rev-vdW-DF2//r²SCAN+rVV10 predicts that the etch step *Hf + *NH2 + HF(g) + H2O(g) → *Hf-F + H2O(g) + NH3(g) (HF turning NH2 into NH3, with H2O as the proton's relay) on aminated monoclinic HfO2(001) surface carrying 3.8 μ-NH2 and 3.8 μ-OH groups per nm² (1.06 nm² supercell) (remark: not checked against measurements; a better way to the gas may need less; the surface is metastable, as it has a lower form) has an overall barrier (largest rise from any state to a later one, desorption included) of 1.62 eV.
rev-vdW-DF2//r²SCAN+rVV10 gives the etch step (*O)3SiF + HF(g) + H2O(g) → (*O)2SiF2 + *OH + H2O(g) (HF breaking the Si-O back bond, with H2O as the proton's relay) on a-SiO2 (1.4 free OH nm⁻²) (at the Si atom initially bonded to one F (1.58 Å) and three O (1.62, 1.64, 1.66 Å), 1.66 Å bond cleaved, 1.45 nm² surface cell) (remark: r2SCAN+rVV10 missed its lab check on barriers; one patch of a glass that a learned potential made; one site of one small amorphous model; other bonds change too; the surface is metastable, as it has a lower form) an overall barrier (largest rise from any state to a later one, desorption included) of 0.49 eV.
rev-vdW-DF2//r²SCAN+rVV10 predicts that the reaction GeH4(g) + Cl* → GeH3* + HCl(g) (exchange with a surface group; the two bonds swap partners) at a surface Ge atom next to Si on Si(001)-(2×1):Cl (2.36 nm² supercell) (remark: not checked against measurements; includes a rearrangement after desorption) has an overall barrier (largest rise from any state to a later one, desorption included) of 1.40 eV.
HSE06-D3(BJ)//r²SCAN+rVV10 gives the reaction GeH4(g) + Cl* → GeH3* + HCl(g) (exchange with a surface group; the two bonds swap partners) at a surface Si atom on Cl-covered Si(110) (1.25 nm² cell) (remark: not checked against measurements; includes a rearrangement after desorption; includes the strain of a crowded layer) an overall barrier (largest rise from any state to a later one, desorption included) of 3.46 eV.
r²SCAN+rVV10 on rescaled rev-vdW-DF2 geometries predicts that H diffusion in Ir toward the stepped (211) surface (H areal density 1.4 nm⁻², from the energetically preferred site 2.15–4.3 Å below the surface to that in the top 2.15 Å) has an overall barrier (without zero-point energy) of 0.36 eV.